First-principles data

formula	case	functional	remark	result
Al₂O₃ (amorphous)	one Ar atom, bottleneck of one cell, ring atoms: 6 Al and 6 O, center to nearest atom of unperturbed glass: 1.42 Å, shortest contact: 2.45 Å for Ar–Al	r2SCAN+rVV10	not checked against measurements; a learned potential made the glass; bonds of the glass change	energy barrier for permeation from the gas phase to the highest saddle point on the most favourable path through the glass 4.54 eV; zero-point vibrational energy correction to the permeation barrier height 0.03 eV
hydrogenated amorphous silicon carbonitride (SiCN:H) with 21% H (modelled as Si46N32C26H28)	one HF molecule	PBE0-D3(BJ) on r2SCAN+rVV10 geometries	not checked against measurements; the glass is a bond-switching model; for the intact gas, which may also react with the glass; may be too low, as a cell with no path isn't counted; in some cells the gas reacts beyond the saddle, or one of the path's saddles is unconfirmed, so the barrier may be too low	activation energy for permeation, from the gas phase to the top of the easiest path through the glass (median of 3 cells) 0.39 eV; 3-cell median of the bottleneck energy on the easiest diffusion path through the glass, relative to the most stable site 1.10 eV
organosilicate glass (SiCOH) with 25% of its bridges as Si-CH₂-Si (Si₃₂C₁₆O₄₈H₃₂ model)	one Ne atom, at the limiting constriction of one cell, ringed by 9 Si, 3 C and 6 O atoms, centre 1 Å from the nearest atom of the unperturbed matrix, nearest contact Ne–H at 2.08 Å	rev-vdW-DF2 on r2SCAN+rVV10 geometries	not checked against measurements; the glass is a bond-switching model	energy barrier for permeation from the gas phase to the highest saddle point on the most favourable path through the glass 0.51 eV; diffusion barrier (highest point on the lowest-barrier path through the glass, relative to the lowest-energy site) 0.59 eV
Si₃₆N₂₂C₂₈H₅₄ model of a-SiCN:H at 39 at% H	one NO molecule, bottleneck of a single cell, ring of 13 Si + 10 C + 3 N, center 1.89 Å from nearest unperturbed host atom, min. contact N–H 2.14 Å	r2SCAN+rVV10	not checked against measurements; the glass is a bond-switching model; the search can miss sites where the gas takes an electron or reacts	energy barrier for permeation from the gas phase to the highest saddle point on the most favourable path through the glass 0.26 eV; diffusion barrier (highest point on the lowest-barrier path through the glass, relative to the lowest-energy site) 0.62 eV; zero-point vibrational energy correction to the permeation barrier height 0.04 eV
amorphous SiO2 of low density	one Xe atom, at one cell's bottleneck, in a ring of 9 Si and 9 O atoms, centred 2.69 Å from the nearest atom of the undisturbed glass, closest contact Xe to O 3.06 Å	r2SCAN on r2SCAN+rVV10 geometries	not checked against measurements; the glass is a bond-switching model; the top is approximate, as no saddle converged	energy barrier for permeation from the gas phase to the highest saddle point on the most favourable path through the glass 0.60 eV; diffusion barrier (highest point on the lowest-barrier path through the glass, relative to the lowest-energy site) 0.68 eV
Ta₂O₅ (amorphous)	one Ar atom	rev-vdW-DF2 on r2SCAN+rVV10 geometries	not checked against measurements; a learned potential made the glass; in some cells one of the path's saddles is unconfirmed, so the barrier may be too low	activation energy for permeation, from the gas phase to the top of the easiest path through the glass (median of 5 cells) 3.38 eV; 5-cell median of the bottleneck energy on the easiest diffusion path through the glass, relative to the most stable site 2.93 eV
amorphous SiBCN with 8 at.% H (Si₂₈B₂₄N₅₄C₈H₁₀ model)	one CO molecule, at the limiting constriction of one cell, ringed by 4 Si, 4 B, 2 C and 6 N atoms, centre 1.84 Å from the nearest atom of the unperturbed matrix, nearest contact O–H at 1.88 Å	rev-vdW-DF2 on r2SCAN+rVV10 geometries	not checked against measurements; the glass is a bond-switching model; for the intact gas, which may also react with the glass	energy barrier for permeation from the gas phase to the highest saddle point on the most favourable path through the glass 0.98 eV; diffusion barrier (highest point on the lowest-barrier path through the glass, relative to the lowest-energy site) 1.38 eV
Al₃O₃N (amorphous)	one He atom, bottleneck of one simulation cell, ring of 5 Al + 1 N + 4 O, centred 0.96 Å from the closest atom of the pristine glass, closest contact He···Al 2.10 Å	r2SCAN+rVV10	not checked against measurements; a learned potential made the glass; bonds of the glass change	energy barrier for permeation from the gas phase to the highest saddle point on the most favourable path through the glass 1.45 eV; diffusion barrier (highest point on the lowest-barrier path through the glass, relative to the lowest-energy site) 0.99 eV; zero-point vibrational energy correction to the permeation barrier height 0.06 eV
amorphous SiO₂ network averaging 1/6 OH group per Si atom (model stoichiometry Si₃₆O₇₅H₆)	one Ne atom	r2SCAN on r2SCAN+rVV10 geometries	not checked against measurements; the glass is a bond-switching model; in some cells the top is approximate, as no saddle converged	activation energy for permeation, from the gas phase to the top of the easiest path through the glass (median of 5 cells) 0.40 eV; 5-cell median of the bottleneck energy on the easiest diffusion path through the glass, relative to the most stable site 0.48 eV
Si₂N₂O (amorphous)	one triplet O2 molecule	rev-vdW-DF2 on r2SCAN+rVV10 geometries	not checked against measurements; a learned potential made the glass; the search can miss sites where the gas takes an electron or reacts; for the intact gas, which may also react with the glass; in some cells the gas is partly an ion, which semilocal DFT favours, or the gas reacts beyond the saddle, or another electronic state may be lower, or some of the gas's spin passes to the glass	activation energy for permeation, from the gas phase to the top of the easiest path through the glass (median of 5 cells) 3.23 eV; 5-cell median of the bottleneck energy on the easiest diffusion path through the glass, relative to the most stable site 2.77 eV
H-free amorphous silicon oxycarbide with 9 at.% C (Si₄₂C₁₀O₆₄ model)	one H2O molecule	r2SCAN+rVV10	not checked against measurements; the glass is a bond-switching model; for the intact gas, which may also react with the glass; in some cells the gas only turns or shifts at the saddle, or the top is approximate, as no saddle converged	activation energy for permeation, from the gas phase to the top of the easiest path through the glass (median of 5 cells) -0.01 eV; permeation barrier including zero-point energy, from the gas phase to the top of the easiest path through the glass (median over 5 cells) 0.08 eV; 5-cell median of the bottleneck energy on the easiest diffusion path through the glass, relative to the most stable site 0.84 eV; diffusion barrier including zero-point energy, from the lowest-energy site to the top of the easiest path through the glass (median over 5 cells) 0.81 eV
amorphous fluorinated silicon oxide (SiOF) with 7 at.% fluorine (simulation cell Si₃₆F₈O₆₈)	one HCl molecule, single-cell bottleneck in a ring containing 8 silicon and 8 oxygen atoms, center-to-nearest-atom distance 2.35 Å in the pristine glass, closest approach 1.61 Å between H and O	rev-vdW-DF2 on r2SCAN+rVV10 geometries	not checked against measurements; the glass is a bond-switching model	energy barrier for permeation from the gas phase to the highest saddle point on the most favourable path through the glass 0.52 eV; diffusion barrier (highest point on the lowest-barrier path through the glass, relative to the lowest-energy site) 0.93 eV
hydrogenated a-C containing 36 atom % H (C₉₆H₅₄ supercell)	one HCl molecule, passing through one cell's bottleneck, a ring of 17 C, centre 1.51 Å from the closest atom of the undisturbed matrix, closest approach of H to C 1.92 Å	r2SCAN on r2SCAN+rVV10 geometries	not checked against measurements; the glass is a bond-switching model; for the intact gas, which may also react with the glass	energy barrier for permeation from the gas phase to the highest saddle point on the most favourable path through the glass 2.79 eV; diffusion barrier (highest point on the lowest-barrier path through the glass, relative to the lowest-energy site) 2.79 eV
methyl-terminated OSG (SiCOH) with Me/Si = 1.0 (Si₂₂C₂₂O₃₃H₆₆ cell)	one triplet O2 molecule	rev-vdW-DF2 on r2SCAN+rVV10 geometries	not checked against measurements; the glass is a bond-switching model; the search can miss sites where the gas takes an electron or reacts; in some cells a lower path may be missing, or what the saddle joins is unconfirmed, or the barrier is only a lower bound for its path, or the top is approximate, as no saddle converged, or the gas only turns or shifts at the saddle, or one of the path's saddles is unconfirmed, so the barrier may be too low	activation energy for permeation, from the gas phase to the top of the easiest path through the glass (median of 5 cells) 0.17 eV; 5-cell median of the bottleneck energy on the easiest diffusion path through the glass, relative to the most stable site 0.38 eV
amorphous carbon-doped silicon oxide (SiCOH) with a methyl/Si molar ratio of two thirds (represented by Si₂₇C₁₈O₄₅H₅₄)	one Cl2 molecule, bottleneck of one cell, d(center–nearest atom) = 1.57 Å in the unperturbed host, guest–host d_min = 2.40 Å for Cl···H	r2SCAN on r2SCAN+rVV10 geometries	not checked against measurements; the glass is a bond-switching model; for the intact gas, which may also react with the glass	energy barrier for permeation from the gas phase to the highest saddle point on the most favourable path through the glass 0.69 eV; diffusion barrier (highest point on the lowest-barrier path through the glass, relative to the lowest-energy site) 0.75 eV
AlN (amorphous)	one He atom	r2SCAN+rVV10	not checked against measurements; a learned potential made the glass; in some cells counted from a lower form of the glass	activation energy for permeation, from the gas phase to the top of the easiest path through the glass (median of 5 cells) 2.44 eV; permeation barrier including zero-point energy, from the gas phase to the top of the easiest path through the glass (median over 5 cells) 2.53 eV; 5-cell median of the bottleneck energy on the easiest diffusion path through the glass, relative to the most stable site 1.86 eV; diffusion barrier including zero-point energy, from the lowest-energy site to the top of the easiest path through the glass (median over 5 cells) 1.89 eV
amorphous Si4O5N2	one Ar atom	r2SCAN+rVV10	not checked against measurements; a learned potential made the glass	activation energy for permeation, from the gas phase to the top of the easiest path through the glass (median of 5 cells) 2.15 eV; permeation barrier including zero-point energy, from the gas phase to the top of the easiest path through the glass (median over 5 cells) 2.18 eV; 5-cell median of the bottleneck energy on the easiest diffusion path through the glass, relative to the most stable site 2.42 eV; diffusion barrier including zero-point energy, from the lowest-energy site to the top of the easiest path through the glass (median over 5 cells) 2.44 eV
borophosphosilicate glass (BPSG) with 3 B and 2 P atoms per 14 Si atoms (Si₂₈B₆P₄O₇₅ cell)	one HCl molecule	r2SCAN on r2SCAN+rVV10 geometries	not checked against measurements; the glass is a bond-switching model; for the intact gas, which may also react with the glass; in some cells the gas reacts beyond the saddle, or the top is approximate, as no saddle converged	activation energy for permeation, from the gas phase to the top of the easiest path through the glass (median of 5 cells) 1.23 eV; 5-cell median of the bottleneck energy on the easiest diffusion path through the glass, relative to the most stable site 1.53 eV
amorphous Al2SiO5	one H2 molecule, at one cell's bottleneck, in a ring of 5 Al, 1 Si and 6 O atoms, centred 1.75 Å from the nearest atom of the undisturbed glass, closest contact H to O 1.90 Å	r2SCAN on r2SCAN+rVV10 geometries	not checked against measurements; a learned potential made the glass	energy barrier for permeation from the gas phase to the highest saddle point on the most favourable path through the glass 1.43 eV
amorphous SiOCN with 11 at.% H (Si₄₀O₄₀N₁₈C₁₀H₁₄ model)	one NH3 molecule, at one cell's bottleneck, in a ring of 8 Si, 1 C, 2 N and 5 O atoms, centred 2.03 Å from the nearest atom of the undisturbed glass, closest contact H to H 2.07 Å	r2SCAN+rVV10	not checked against measurements; the glass is a bond-switching model	energy barrier for permeation from the gas phase to the highest saddle point on the most favourable path through the glass 0.15 eV; diffusion barrier (highest point on the lowest-barrier path through the glass, relative to the lowest-energy site) 0.90 eV; zero-point vibrational energy correction to the permeation barrier height 0.10 eV
amorphous Si3N4	one Ne atom, at one cell's bottleneck, in a ring of 5 Si and 5 N atoms, centred 1.18 Å from the nearest atom of the undisturbed glass, closest contact Ne to N 2.20 Å	PBE0-D3(BJ) on r2SCAN+rVV10 geometries	not checked against measurements; a learned potential made the glass; bonds of the glass change	energy barrier for permeation from the gas phase to the highest saddle point on the most favourable path through the glass 4.49 eV; diffusion barrier (highest point on the lowest-barrier path through the glass, relative to the lowest-energy site) 4.10 eV
HfSiO₄ (amorphous)	one N2 molecule, at the migration bottleneck of one glass model, inside a ring with 1 Hf, 5 Si and 6 O members, centred 1.87 Å from the nearest atom before gas insertion, tightest contact 2.42 Å from guest N to host O	PBE0-D3(BJ) on r2SCAN+rVV10 geometries	not checked against measurements; a learned potential made the glass	energy barrier for permeation from the gas phase to the highest saddle point on the most favourable path through the glass 1.80 eV; diffusion barrier (highest point on the lowest-barrier path through the glass, relative to the lowest-energy site) 1.79 eV
TiO₂ (amorphous)	one Ar atom	r2SCAN+rVV10	not checked against measurements; a learned potential made the glass; in some cells the gas only turns or shifts at the saddle, or the barrier is only a lower bound for its path, or a lower path may be missing, or what the saddle joins is unconfirmed, or the top is approximate, as no saddle converged	activation energy for permeation, from the gas phase to the top of the easiest path through the glass (median of 5 cells) 4.00 eV; permeation barrier including zero-point energy, from the gas phase to the top of the easiest path through the glass (median over 5 cells) 4.03 eV; 5-cell median of the bottleneck energy on the easiest diffusion path through the glass, relative to the most stable site 3.24 eV; diffusion barrier including zero-point energy, from the lowest-energy site to the top of the easiest path through the glass (median over 5 cells) 3.25 eV
hydrogenated amorphous silicon carbide (SiC:H) with 42% H (modelled as Si40C44H60)	one CO molecule, at one cell's bottleneck, in a ring of 10 Si and 10 C atoms, centred 1.61 Å from the nearest atom of the undisturbed glass, closest contact C to H 1.85 Å	PBE0-D3(BJ) on r2SCAN+rVV10 geometries	not checked against measurements; the glass is a bond-switching model; for the intact gas, which may also react with the glass	energy barrier for permeation from the gas phase to the highest saddle point on the most favourable path through the glass 1.65 eV; diffusion barrier (highest point on the lowest-barrier path through the glass, relative to the lowest-energy site) 2.02 eV